First-principles data

Calculations on cubic ZnIn2S4 with PBE+D3(BJ) yield an E_form of -0.84 eV/atom.
Calculations on the (110) surface of NaLiSiH6 in F-43m (10.0 Å film) with PBE+D3(BJ) (remark: doubtful: it includes the strain energy of another functional's geometry) yield a specific surface energy of 0.54 J m-2.
With PBEsol, we obtain for the (100) YSc2InN4 surface in I-4m2, #119 (4.6 Å thin film) a specific surface energy of 1.00 J m-2.
With AM05, we obtain for the (11-20) GaAlB2N4 surface in P3m1, #156 (7.2 Å thin film) a computed direct band gap of 2.282 eV.
Calculations on a neutral titanium monovacancy (VTi) (site 6 of 8) in ordered TiSi0.5Ge0.5 in Pm, #6 (relative to the pure elements, supercell of 32 atoms) with PBEsol yield an energy of formation of 1.84 eV.
With PBE+D3(BJ), we obtain for the (110) surface of RbCl in Pm-3m (11.0 Å film) (remark: doubtful: it includes the strain energy of another functional's geometry) a specific surface energy of 0.30 J m-2.
Calculations on substitutional germanium on the silicon site (GeSi) (site 4 of 4) in ordered Hf0.25Ti0.75Si in Pm, #6 (25% Ge doping) with r2SCAN yield a D(E) averaged from about 0.4 eV below to about 0.4 eV above EF of 0.364 states/eV per atom.
With PW91, we obtain for Ca2CrReO6 in Fm-3m, #225 (remark: doubtful) a computed band gap of 0.00 eV.
With PBE, we obtain for KNaSbNbO6 in F-43m, #216 an arithmetic mean of the Voigt and Reuss shear moduli of 109.8 GPa, a Hill Young's modulus EH of 270.3 GPa, a max. Γ phonon freq. (computed cell) of 849.8 cm⁻¹, a ν_VRH of 0.231, a polycrystalline longitudinal elastic wave velocity vl of 8.031 km s⁻¹ and a transverse acoustic velocity vT in polycrystalline form of 4.750 km s⁻¹.
With r2SCAN+D3(BJ), we obtain for Bi substituting for Se (next to 3 Mo) in NbMoSe4 in P-6m2 (25% Bi) a lattice parameter a of 3.382 Å, a c of 13.45 Å, an average distance from the impurity site to the 3 nearest atoms of 2.970 Å and a volume change per atom of 4.624 %.
With MACE-MPA-0 (machine-learned potential), we obtain for Co4PdPtNi8 in P2/m, #10 an E_form of 0.06 eV/atom.
With PBEsol, we obtain for a two-dimensional (2D) nanosheet of Hf2Zr2Se4Te3S a computed band gap of 0.00 eV.
Calculations on Mg2HgZn2Te5 in R3m with PBEsol+D3(BJ) yield a computed band gap of 0.83 eV.
With MS2, we obtain for B2 AlRh in Pm-3m, #221 (remark: doubtful) a D(E) averaged from about 0.4 eV below to about 0.4 eV above EF of 0.268 states/eV per atom.
With HSE06@PBE, we obtain for SrPbHfZrO6 in R3m, #160 a computed band gap of 5.14 eV.
Calculations on the (001) HfO2 surface in Pbca, #61 (10.1 Å thin film) with PBE yield a VBM depth below vacuum of 7.24 eV.
With PBE, we obtain for Ag substituting for Zn in rutile ZnF2 in P42/mnm (under +1.6% of biaxial strain in the (001) plane, 12.5% Ag) a lattice parameter a of 4.880 Å, a c of 3.209 Å, an average distance from the impurity site to the 6 nearest atoms of 2.244 Å and a volume change per atom of 2.492 %.
Calculations on Pt2CuAl6 in P-3m1 with SCAN yield a D(E) averaged from about 0.4 eV below to about 0.4 eV above EF of 0.320 states/eV per atom.
With PBE+D3(BJ), we obtain for NiPtTe4 in C2/m, #12 a mean bond length at the Ni site for 6-fold coordination of 2.603 Å and a mean bond length at the Pt site for 6-fold coordination of 2.687 Å.
Calculations on the (100) surface of Ag2Ti2SiGe in Pmn21 (3.8 Å film) with LDA yield a work function Φ of 4.43 eV.
Calculations on a two-dimensional (2D) nanosheet of SnSSe in Cm, #8 (N = 2 layers) with PBE+rVV10L (remark: doubtful) yield a VBM depth below vacuum of 6.17 eV.
Calculations on HfTaSe4 in C2/m, #12 with LDA yield a D(E) averaged from about 0.2 eV below to about 0.2 eV above EF of 0.360 states/eV per atom.
Calculations on a two-dimensional (2D) nanosheet of HfZrSn4S12 with LAK yield a VBM depth below vacuum of 7.15 eV.
With HSE06@PBE, we obtain for a two-dimensional (2D) nanosheet of ordered W0.5Mo0.5O3 in Pmc21, #26 (N = 3 layers) a computed band gap of 1.82 eV.
Calculations on Ni3Fe in I4/mmm with LDA yield a D(E) averaged from about 0.2 eV below to about 0.2 eV above EF of 1.038 states/eV per atom, an avg. Fermi velocity vF of 2.342 10⁵ m/s, a spin polarisation of the electronic states near the Fermi level of -63.73 % and a largest atomic spin magnetic moment of 2.637 Bohr magnetons. Experiment gives Ni3Fe (Cu3Au type, Pm-3m) an ordered moment of 2.97 μB (for Fe, ordered, neutron diffraction).
With PBE, we obtain for the (010) IrSbTe surface in Pca21, #29 (12.8 Å thin film) (remark: doubtful: it includes the strain energy of another functional's geometry) a specific surface energy of 0.87 J m-2.
Calculations on Be2Cd4ZnHgSe8 in Cm with PW91 (remark: doubtful: it includes the strain energy of another functional's geometry) yield an enthalpy of mixing ΔH_mix from the Pm end members BeCd2ZnSe4 and BeCd2HgSe4 of 2.411 meV/atom.
With LDA, we obtain for HfSnS4 in C2/m, #12 (remark: doubtful: it includes the strain energy of another functional's geometry) an E_form of -1.04 eV/atom.
Calculations on K3Na3Sb2O8 in P2, #3 with MACE-MPA-0+D3(BJ) (machine-learned potential) yield a transverse acoustic velocity vT in polycrystalline form of 2.277 km s⁻¹ and a Debye temperature (elastic) of 310.3 K.
Calculations on the (010) ordered W0.5Mo0.5 surface in Cmmm, #65 (4.5 Å thin film) with PBE yield a specific surface energy of 2.91 J m-2.
With PBEsol, we obtain for the (11-20) PtCuSn2 surface in P-3m1, #164 (6.2 Å thin film) a D(E) averaged from about 0.2 eV below to about 0.2 eV above EF of 0.475 states/eV per atom.
Calculations on the (110) MgPb surface in P4/mmm, #123 (15.7 Å thin film) with PBEsol yield a D(E) averaged from about 0.2 eV below to about 0.2 eV above EF of 0.482 states/eV per atom.